crystal, system, theory, remark, result
bare TiN(100) surface, "reaction [C8H17S]* + Ru(EtCp)2 → EtCp* + [C8H17S]Ru(EtCp) (Ru(EtCp)2 = bis(ethylcyclopentadienyl)ruthenium) at a full inhibitor layer of 1-octanethiol (bound by OctSH → C8H17S* + ½ H2; 5.6 per nm²), less one molecule per cell,, surface cell area 1.78 nm², p = 10 Pa", transition-state theory on rev-vdW-DF2//r²SCAN+rVV10, "not checked against measurements; from a constrained structure, not a true saddle; the final products' energy is unknown; the reference layer relaxed to a lower form; with estimated vibrations", "log10(net TOF / s⁻¹) at 150 °C, without competing reactions -92.5; log10(net TOF / s⁻¹) at 250 °C, without competing reactions -75.0; log10(net TOF / s⁻¹) at 350 °C, without competing reactions -63.1"
a-SiO2 (4.1 OH/nm²), "reaction O-H* + NiCp2 → O-Ni(C5H5)* + CpH (NiCp2 = bis(cyclopentadienyl)nickel), surface cell area 1.45 nm², p = 10 Pa", transition-state theory on HSE06-D3(BJ)//r²SCAN+rVV10, r2SCAN+rVV10 missed its lab check on sticking probabilities; one patch of a glass that a learned potential made; the reference surface relaxed to a lower form; the slab has a lower form, log10(k_rev/s⁻¹) at 250 °C 8.3; log10 of the fraction of impinging molecules that react at 250 °C -5.1
bare Ru(0001), "bis(cyclopentadienyl)dimethylhafnium adsorbed on a full inhibitor layer of 3-hexyne (bound by hexyne → C6H9* + ½ H2; 3.2 per nm²), less one molecule per cell,, 1.57 nm² cell, gas at 10 Pa", transition-state theory on rev-vdW-DF2//r²SCAN+rVV10, not checked against measurements; with estimated vibrations, "log₁₀ of the equilibrium fractional surface coverage of the undissociated molecule at 250 °C, reactions excluded -9.9"
a-HfO2 (6.7 OH/nm²), "reaction FC6H4NH2* → FC6H4NH2 at a full inhibitor layer of FC6H4NH2 (bound by FC6H4NH2 + OH* → C6H5NF* + H2O; 3.3 per nm²), supercell area of 1.19 nm²", optB88-vdW//r²SCAN+rVV10, r2SCAN+rVV10 missed its lab check on layers' densities and losses; one patch of a glass that a learned potential made, "ΔE_rxn to the adsorbed products -0.06 eV; E_rxn, separated final state 1.33 eV; energy required to desorb the gaseous product 1.40 eV"
clean (110) facet of W, "reaction HfCp2Cl2 → Hf(C5H5)2Cl* + Cl* (HfCp2Cl2 = dichlorobis(cyclopentadienyl)hafnium) at a full inhibitor layer of butanethiol (bound by BuSH → C4H9S* + ½ H2; 6.1 per nm²), less one molecule per cell,, supercell area of 1.48 nm²", rev-vdW-DF2//r²SCAN+rVV10, "not checked against measurements; from a constrained structure, not a true saddle; its electronic state is in doubt; the reference layer relaxed to a lower form", ΔE‡ relative to the separated reactants 1.09 eV; barrier height measured from the adsorbed state 1.65 eV
amorphous WO3 with 4.1 OH/nm² (model of the native oxide on W), "tricarbonyl(1,3-cyclohexadiene)ruthenium adsorbed, supercell area of 1.46 nm²", optB88-vdW//r²SCAN+rVV10, not checked against measurements; one patch of a glass that a learned potential made, ΔE_ads for the molecularly adsorbed state (negative = stable) -0.90 eV
clean (111) facet of Cu, "reaction Mo(PhEt)2 → C16H19Mo* + H* (by C-H scission; Mo(PhEt)2 = bis(ethylbenzene)molybdenum), supercell area of 1.48 nm²", r²SCAN+rVV10, this method missed its lab check on barriers; a structure isn't fully relaxed; the path was followed in a higher electronic state; the saddle may be that of another motion, ΔE‡ relative to the separated reactants 0.00 eV
bare Mo(110), "reaction C2H5O* → C2H4O + H* at a full inhibitor layer of ethanol (bound by EtOH → C2H5O* + ½ H2; 5.9 per nm²), 1.54 nm² cell", r²SCAN+rVV10, -, Bader charge of the reacting C atom at the transition state 0.39 e; Bader charge of the reacting O atom at the transition state -1.21 e; Bader charge of the reacting H atom at the transition state -0.19 e
amorphous Al2O3 with 7.2 OH per nm², "MoO2Cl2 adsorbed on a full inhibitor layer of octylphosphonic acid (bound by OctPO3H2 → OctPO3H2*; 4.5 per nm²), less one molecule per cell,, 1.11 nm² cell", HSE06-D3(BJ)//r²SCAN+rVV10, not checked against measurements; includes a rearrangement of the surface; one patch of a glass that a learned potential made; the reference layer relaxed to a lower form; the slab has a lower form, ΔE_ads for the molecularly adsorbed state (negative = stable) -0.92 eV